tetragonal PtCu [P4/mmm] by GGA-PBEsol (remark: doubtful: the cell and its end members may not have kept one structure) => ΔE_mix vs. Fm-3m Pt and Fm-3m Cu -113.7 meV per atom